Within HSE06 hybrid DFT, a (100)-oriented surface of GaZn₂PN₄ (No. 82) (film thickness 8.9 Å) is found to have a calculated smallest direct gap of 1.829 eV. Within r2SCAN meta-GGA, the neutral point defect Va(Ir) (site 3 of 3) in RhIr₃ (No. 12) (supercell of 32 atoms, under iridium-rich conditions) is found to have a formation energy of 1.89 eV. Within DFT (PBEsol), the point defect Fe(Ir) in IrBa₂O₄ (No. 139) (1 out of 5) (remark: doubtful) is found to have a substitution energy of -2.30 eV. The point defect F(O) (site 4 of 8) in ordered Hf₀.₅Ti₀.₅TaO₄ (No. 8) (1 out of 24) was studied in HSE06 hybrid DFT, where its density of states within about 0.4 eV of the Fermi level equals 0.070 states/eV per atom. The point defect Na(Li) in LiK₂Sb (No. 63) (1 out of 8) was studied in r2SCAN meta-GGA, where its substitution energy equals 0.44 eV. Within DFT (PBEsol), a (111)-oriented surface of Co₈N (No. 225) (film thickness 16.4 Å) is found to have a work function of 5.34 eV. Within r2SCAN meta-GGA, a (101̄0)-oriented surface of SrBa₂S₃ (No. 164) (film thickness 15.2 Å) is found to have a surface energy of 1.00 J/m2. Within r2SCAN+rVV10, the (100) surface of SrFeRhAs2 (I-4m2) (4.0 Å film) is found to have a largest spin moment on one atom of 2.757 μB. Within GAM, the point defect Hg(Ga) (site 2 of 2) in Ga₃BP₄ (No. 115) (1 out of 12) (remark: doubtful) is found to have a net spin moment of the cell of 0.266 μB and a largest spin moment on one atom of 0.027 μB. A (112̄0)-oriented surface of TlY₂RbS₄ (No. 187) (film thickness 8.0 Å) was studied in r2SCAN meta-GGA, where its ionization potential equals 4.72 eV. Within DFT-LDA, Al₄CuMo (No. 123) is found to have a density of states within about 0.2 eV of the Fermi level of 0.464 states/eV per atom. Zr substituting for Ta in TaNb5As2P4 (P1) (1 in 4) was studied in r2SCAN meta-GGA, where its calculated gap between filled and empty levels equals 0.000 eV. The (100) surface of ZrTaSi (P4/nmm) (7.6 Å film) was studied in HSE06 hybrid DFT, where its calculated band gap equals 0.00 eV. Within r2SCAN meta-GGA, a sheet of SnPdSe₄ (No. 12) (1-layer) is found to have an electron affinity of 5.18 eV. Within PBEsol+SOC, the (010) surface of MoCr (Cmmm) (6.4 Å film) (remark: doubtful) is found to have a work function of 4.78 eV. Within optPBE-vdW, a (11-20) film of ScCuO2 (about 10 Å thick, with In for the outermost Sc) is found to have an electron affinity of 3.80 eV. A (100)-oriented surface of Ni₈Co₄Fe (No. 12) (film thickness 11.6 Å) was studied in BEEF-vdW, where its work function equals 4.70 eV. A (112̄0)-oriented surface of Al₃Cu₂Ta₃ (No. 156) (film thickness 10.9 Å) was studied in DFT (PBEsol), where its surface energy equals 1.83 J/m2. Mg2NiAg (Fm-3m) was studied in HLE17, where its density of states within about 0.2 eV of the Fermi level equals 0.389 states/eV per atom and its mean Fermi velocity equals 9.173 10⁵ m/s. Within DFT (PBEsol), a neutral Y interstitial in RbYIn2Cl6 (R3) (30-atom cell, from the pure elements) is found to have a formation energy of 0.01 eV. Within DFT (PBEsol), Sn substituting for Ge in ZnGeAs2 (P-4m2) (1 in 8) is found to have a substitution energy of -0.15 eV. MoZr₄C₄ (No. 87) was studied in MACE-MPA-0 (machine-learned potential), where its bulk modulus equals 225 GPa. Within HSE06 hybrid DFT, a (110)-oriented surface of Zn₂Lu (No. 74) (film thickness 9.1 Å) (remark: doubtful: it includes the strain energy of another functional's geometry) is found to have a surface energy of 1.46 J/m2. Within MACE-MPA-0+D3(BJ) (machine-learned potential), the neutral point defect Va(Se) (next to 2 Al and 1 P) in AlPSe₃ (No. 12) (supercell size: 30 atoms, reference: pure elements) is found to have a formation energy of 1.49 eV. The neutral point defect Asᵢ in B₆P₅As (No. 8) (supercell of 24 atoms) was studied in r2SCAN meta-GGA, where its largest shift of a host atom equals 1.207 Å. Within r2SCAN meta-GGA, CrRbCl₃ (No. 15) (remark: not the ground state) is found to have a magnetic moment of 0.80 μB/atom. The (100) surface of Mg2Cd3S5 (Imm2) (8.1 Å film) was studied in HISS+SOC, where its ionization potential equals 7.22 eV. Within DFT-LDA, the point defect Te(As) (site 1 of 4) in ordered GaAs₀.₆₂₅Sb₀.₃₇₅ (No. 25) (1 out of 10) (remark: doubtful: it includes the strain energy of another functional's geometry) is found to have a substitution energy of 0.54 eV. Within DFT (PBEsol), RuNi₃VSi₃ (No. 24) is found to have a volume of 11.5 Å³/atom. Within HSE06 hybrid DFT, Co₅Ir (No. 189) is found to have a magnetic moment of 1.74 μB/atom. A (001)-oriented surface of AgPdF₄ (No. 14) (film thickness 11.2 Å) was studied in WC, where its ionization potential equals 6.70 eV. The point defect Li(Ga) (site 2 of 2) in SnGa₃Ag₁₂ (No. 123) (1 out of 6) was studied in DFT (PBEsol), where its substitution energy equals -0.56 eV.